Calculated properties

We ran HSE06 on P on Si's site next to a vacancy of Hf in HfSiO4 (space group I41/amd) (charge 0, spin 1/2, about C1 symmetry, nucleus: O with 1 Si at 1.70 Å and 1 Hf at 2.36 Å, with the most spin) (remark: this charge is never the stable one) and found that its ¹⁷O isotropic hyperfine coupling constant is -39.7 MHz, its anisotropic ¹⁷O hyperfine coupling constant b (A∥ = a + 2b) is -131 MHz, its nuclear quadrupole coupling constant of ¹⁷O is -14.8 MHz, its EFG asymmetry (Vxx − Vyy)/Vzz is 0.36, its net spin within the atom's Voronoi cell is 0.888 electrons and its s-projected spin magnetization within the atom's PAW sphere is 0.011 electrons.
When Lu on Hf's site next to interstitial Cu in monoclinic HfO2 (space group P21/c) (charge -1, spin 1/2, about C1 symmetry, nucleus: O with 4 Hf at 2.11 to 2.30 Å, 2.87 Å from the atom with the most spin) is calculated with r²SCAN on HSE06 geometries (remark: this charge is never the stable one; in a test radical the isotropic part was over 25% off the all-electron value), the ¹⁷O isotropic hyperfine coupling constant is -19.4 MHz and the anisotropic ¹⁷O hyperfine coupling constant b (A∥ = a + 2b) is -7.59 MHz.
We ran DD-PBE0 on HSE06 geometries on Ti on Ga's site next to interstitial H in β-Ga2O3 (space group C2/m) (charge +1, spin 1/2, on the Ga site with 6 O at a mean 2.00 Å, about C1 symmetry, nucleus: O with 2 Ga at 1.83 to 1.93 Å and 1 Ti at 1.99 Å, 1.99 Å from the atom with the most spin) and found that its ¹⁷O isotropic hyperfine coupling constant is 5.11 MHz, its anisotropic ¹⁷O hyperfine coupling constant b (A∥ = a + 2b) is -2.49 MHz, its nuclear quadrupole coupling constant of ¹⁷O is -3.88 MHz and its net spin within the atom's Voronoi cell is 0.020 electrons.
When the N_{O}–Ga_{Al} complex in alpha-Al₂O₃ (charge +2, spin 1/2, about C1 symmetry, nucleus: O with 1 N at 1.44 Å and 3 Al at 1.87 to 2.15 Å, 1.44 Å from the atom with the most spin) is calculated with HSE06, the ¹⁷O isotropic hyperfine coupling constant is -7.05 MHz, the anisotropic ¹⁷O hyperfine coupling constant b (A∥ = a + 2b) is -14.5 MHz, the nuclear quadrupole coupling constant of ¹⁷O is -13.3 MHz, the EFG asymmetry (Vxx − Vyy)/Vzz is 0.38, the net spin within the atom's Voronoi cell is 0.064 electrons and the s-projected spin magnetization within the atom's PAW sphere is 0.001 electrons.
When the W_{Hf}–Mg_{Hf} complex in HfZrO₄ (space group Pc, No. 7) (polar orthorhombic phase, Hf and Zr in alternate (001) planes, charge -1, spin 1/2, about C1 symmetry, nucleus: O with 1 W at 1.95 Å, 1 Zr at 2.21 Å and 1 Hf at 2.24 Å, 1.95 Å from the atom with the most spin) is calculated with HSE06, the ¹⁷O isotropic hyperfine coupling constant is 0.02 MHz, the anisotropic ¹⁷O hyperfine coupling constant b (A∥ = a + 2b) is -8.98 MHz, the nuclear quadrupole coupling constant of ¹⁷O is 3.85 MHz, the EFG asymmetry (Vxx − Vyy)/Vzz is 0.26, the net spin within the atom's Voronoi cell is 0.059 electrons and the p-projected spin magnetization within the atom's PAW sphere is 0.025 electrons.
When the Y_{Zr}–N_{O} complex in monoclinic ZrO₂ (charge -1, spin 1/2, on the O site with 4 Zr at a mean 2.21 Å, about C1 symmetry, nucleus: O with 3 Zr at 2.05 to 2.17 Å, 2.85 Å from the atom with the most spin) is calculated with HSE06 (remark: this charge is never the stable one), the ¹⁷O isotropic hyperfine coupling constant is -6.89 MHz, the anisotropic ¹⁷O hyperfine coupling constant b (A∥ = a + 2b) is -4.86 MHz, the nuclear quadrupole coupling constant of ¹⁷O is -0.63 MHz, the EFG asymmetry (Vxx − Vyy)/Vzz is 0.41, the net spin within the atom's Voronoi cell is 0.028 electrons and the s-projected spin magnetization within the atom's PAW sphere is 0.001 electrons.
When a Ni_{La} center in A-type La₂O₃ (charge 0, spin 3/2, about C3v symmetry, nucleus: O with 1 Ni at 1.94 Å and 3 La at 2.35 Å, 1.94 Å from the atom with the most spin) is calculated with DD-PBE0 on HSE06 geometries, the ¹⁷O isotropic hyperfine coupling constant is -17.2 MHz, the anisotropic ¹⁷O hyperfine coupling constant b (A∥ = a + 2b) is -8.43 MHz, the nuclear quadrupole coupling constant of ¹⁷O is -4.19 MHz and the net spin within the atom's Voronoi cell is 0.166 electrons.
We ran HSE06 on the Zr_{Si}–S_{O} complex in quartz (SiO₂) (space group P3₂21, No. 154) (charge -1, spin 1/2, about C1 symmetry, nucleus: O with 2 Si at 1.62 Å, 3.3 Å from the atom with the most spin) and found that its ¹⁷O isotropic hyperfine coupling constant is -10.3 MHz, its anisotropic ¹⁷O hyperfine coupling constant b (A∥ = a + 2b) is -0.63 MHz, its nuclear quadrupole coupling constant of ¹⁷O is -5.31 MHz, its EFG asymmetry (Vxx − Vyy)/Vzz is 0.27, its net spin within the atom's Voronoi cell is 0.014 electrons and its s-projected spin magnetization within the atom's PAW sphere is 0.001 electrons.